First-principles data

* the reaction NH* → H* + N* on Al/Ru-terminated RuAl(110): rev-vdW-DF2 TS N···H distance (bond cleavage) 1.48 angstrom, imaginary frequency of the transition state (magnitude, rigid slab) 1161 cm^-1, Q_ads^TS (Bader, net) -1.06 e, E_ZPE(TS) − E_ZPE(IS) -0.17 eV
* the reaction NH3* → NH2* + H* on Ir(211) precovered with 1.6 hfac per nm², 1.82 nm² cell, hfac: hexafluoroacetylacetonate: rev-vdW-DF2 TS N···H distance (bond cleavage) 1.38 angstrom, imaginary frequency of the transition state (magnitude, rigid slab) 1138 cm^-1, Q_ads^TS (Bader, net) 0.07 e, E_ZPE(TS) − E_ZPE(IS) -0.19 eV
* splitting of chemisorbed CNH into adsorbed CN and a hydrogen adatom on Al-terminated NiAl(100): rev-vdW-DF2 TS N···H distance (bond cleavage) 1.55 angstrom, imaginary frequency of the transition state (magnitude, rigid slab) 1066 cm^-1, Q_ads^TS (Bader, net) -2.16 e, E_ZPE(TS) − E_ZPE(IS) -0.19 eV
* surface reaction NH₃* + O* ⟶ NH₂* + OH* on the Si/Ti-terminated Ti₅Si₃(0001) slab: rev-vdW-DF2 (remark: the program warned about an electronic state) TS N···H distance (bond cleavage) 2.68 angstrom, H···O distance in the TS geometry (bond making) 0.98 angstrom, imaginary frequency of the transition state (magnitude, rigid slab) 136 cm^-1, E_ZPE(TS) − E_ZPE(IS) -0.08 eV
* O* + NH₃* → OH* + NH₂* on Al-terminated Ni₂Al₃(10-11): rev-vdW-DF2 TS N···H distance (bond cleavage) 1.36 angstrom, H···O distance in the TS geometry (bond making) 1.19 angstrom, imaginary frequency of the transition state (magnitude, rigid slab) 840 cm^-1, Q_ads^TS (Bader, net) -1.72 e, E_ZPE(TS) − E_ZPE(IS) -0.13 eV
* elementary step NH* + O* → OH* + N* on CoSi₂(110) with mixed Co/Si termination: rev-vdW-DF2 TS N···H distance (bond cleavage) 1.57 angstrom, H···O distance in the TS geometry (bond making) 1.10 angstrom, imaginary frequency of the transition state (magnitude, rigid slab) 331 cm^-1, Q_ads^TS (Bader, net) -2.82 e, E_ZPE(TS) − E_ZPE(IS) -0.09 eV